crystal  space group  method  result
CoO2  P-62c  r2SCAN+U  ΔH<sub>f</sub> -0.60 eV/atom
BaCl<sub>4</sub>Zn  Pnna, No. 52  r2SCAN+rVV10  ρ 3.41 g/cm^3; E<sub>compound</sub> − E<sub>competing</sub> phases -4 meV/atom; atomization energy per atom 3.76 eV/atom
CsNO<sub>4</sub>P<sub>2</sub>  Pmn2<sub>1</sub>, No. 31  r²SCAN  mean atomic volume 17.5 Å^3/atom
GeO<sub>6</sub>Sr<sub>2</sub>Ti  Fm-3m, No. 225  r²SCAN  ΔH<sub>f</sub> -2.98 eV/atom
LiNa<sub>3</sub>O<sub>6</sub>Ru<sub>2</sub>  C2/m, No. 12  r2SCAN+rVV10  max. atomic moment 1.18 μB
Cr<sub>3</sub>NaO<sub>8</sub>  C2/m, No. 12  r²SCAN  ρ 3.25 g/cm^3; atomization energy per atom 4.88 eV/atom
S<sub>2</sub>TlZr  P6<sub>3</sub>/mmc, No. 194  r²SCAN  net magnetic moment μ 0.00 μB per atom
SrMg2As2  P-3m1  r2SCAN+rVV10  ΔH<sub>f</sub> -1.16 eV/atom